Mn3Co2PtNi2 in Fmm2; r²SCAN (remark: doubtful: it relaxed to a cell whose proportions differ from the given one's by over 8%); volume: 12.6 A^3/atom